CdI2-type RhTe2, substitutional Br on the Te site, substituted fraction x = 1/18 by PET-MAD-S 1.6 (machine-learned potential) (remark: doubtful: it includes the strain energy of another functional's geometry) → substitution energy -0.3 eV
MgB2TiO6 (space group R-3), substitutional Zr on the Ti site, substituted fraction x = 1/4 by MACE-MPA-0 (machine-learned potential) → substitution energy -0.9 eV
Sn2SiS4 (space group P21/c), Sb substituting for Sn (3-fold site), 1 in 8 by rev-vdW-DF2 → substitution energy 1.4 eV
TaGeSi (space group P3212), Sn substituting for Ta, 1 in 9 by DFT-PBEsol (remark: doubtful: it includes the strain energy of another functional's geometry) → substitution energy 4.3 eV
IrCo3Si4 (space group R3), substitutional Cu on the Ir site, substituted fraction x = 1/4 by DFT-PBEsol → substitution energy 1.4 eV
Hf2Ti2NbN5 (space group R3m), substitutional Sb on the Nb site, substituted fraction x = 1/4 by DFT-PBEsol → substitution energy 6.1 eV
MgRuSn4 (space group I4/mcm), substitutional Fe on the Ru site, substituted fraction x = 1/4 by SevenNet-0 (machine-learned potential) → substitution energy 1.0 eV
ordered Ga0.25Al0.75N (space group P3m1), substitutional Si on the Ga site, substituted fraction x = 1/4 by DFT-PBEsol → substitution energy 0.8 eV
Ba2ZnGe2O7 (space group P-421m), Al substituting for Ge, 1 in 4 by DFT-r2SCAN → substitution energy -0.9 eV
ordered InTe0.5Se0.5, substitutional Br on the Te site in a sheet, substituted fraction x = 1/9 by DFT-PBEsol (remark: doubtful) → substitution energy 0.0 eV
Mg7Li (space group P-6m2), substitutional Ag on the Mg site (site 2 of 3), substituted fraction x = 1/21 by DFT-PBEsol → substitution energy -0.3 eV
CsCdBr3 (space group P63/mmc), Sb substituting for Cd, 1 in 6 by PBEsol+D3 (remark: doubtful: it includes the strain energy of another functional's geometry) → substitution energy 2.6 eV
ordered Ga0.5Al0.5As (space group Cm), substitutional Si on the Ga site (site 2 of 2), substituted fraction x = 1/9 by r²SCAN+rVV10 → substitution energy 1.8 eV
MgAl2O4 (space group Imma), Si substituting for Al (6-fold site), 1 in 8 by DFT-PBE → substitution energy 4.2 eV
ordered Sn0.25Si0.25Ge0.5 (space group R3m), substitutional Al on the Si site, substituted fraction x = 1/7 by DFT-PBE → substitution energy -0.2 eV
PbSnSSe (space group Pmm2), substitutional Cl on the Se site, substituted fraction x = 1/8 by PET-OMat-S (machine-learned potential) → substitution energy -0.5 eV
MgYAg (space group P31m), Zr substituting for Y, 1 in 9 by DFT-PBEsol → substitution energy 1.0 eV
WMoSTe3 (space group P3m1), substitutional Ta on the Mo site, substituted fraction x = 1/4 by DFT (LDA) (remark: doubtful: it includes the strain energy of another functional's geometry) → substitution energy -0.7 eV
ZrSiC2 (space group P3m1), substitutional B on the C site (site 2 of 6), substituted fraction x = 1/24 by DFT-PBEsol → substitution energy 1.3 eV
BaPbZr2O6 (space group Pmm2), substitutional Sr on the Ba site, substituted fraction x = 1/4 by DFT-PBE → substitution energy 0.0 eV
NbWSe4 (space group P-6m2), As substituting for Se (next to 3 Nb), 1 in 16 by PBE+D3(BJ) → substitution energy 1.6 eV
zinc-blende HgS, substitutional Li on the Hg site, substituted fraction x = 1/16 by DFT-r2SCAN (remark: doubtful) → substitution energy -1.4 eV
cubic GaP, substitutional Sb on the P site, substituted fraction x = 1/27 by DFT-PBE → substitution energy 1.1 eV
HfZrTi2N4 (space group P-1), substitutional Mo on the Ti site, substituted fraction x = 1/8 by DFT-PBEsol → substitution energy 2.8 eV
TiAgZn3P4 (space group P-43m), substitutional S on the P site, substituted fraction x = 1/16 by DFT (LDA) (remark: doubtful: it includes the strain energy of another functional's geometry) → substitution energy -1.8 eV
β-BiI, substitutional As on the Bi site (3-fold site), substituted fraction x = 1/12 by rev-vdW-DF2 → substitution energy 0.1 eV
Y2Sc2InN5 (space group R3m), substitutional Hg on the In site, substituted fraction x = 1/4 by DFT-PBEsol (remark: doubtful) → substitution energy 3.1 eV
SnPtSSe3 (space group P3m1), substitutional Sb on the Se site (site 1 of 3), substituted fraction x = 1/12 by PET-MAD-S 1.6 (machine-learned potential) (remark: doubtful: it includes the strain energy of another functional's geometry) → substitution energy 0.6 eV
Hf3Ta2S6Se4 (space group P3m1), substitutional Bi on the Se site (site 4 of 4), substituted fraction x = 1/12 by PET-OMAD-S (machine-learned potential) (remark: doubtful: it includes the strain energy of another functional's geometry) → substitution energy 2.3 eV
M-type LuTaO4 (space group C2/c), substitutional Nb on the Ta site, substituted fraction x = 1/4 by vdW-DF-cx (remark: doubtful: it includes the strain energy of another functional's geometry) → substitution energy 0.6 eV
MnS (space group R-3m), substitutional Se on the S site, substituted fraction x = 1/14 by MACE-MPA-0 (machine-learned potential) → substitution energy 0.4 eV
B27-TiB, substitutional Hf on the Ti site, substituted fraction x = 1/16 by r²SCAN+SOC (remark: doubtful: it includes the strain energy of another functional's geometry) → substitution energy 0.5 eV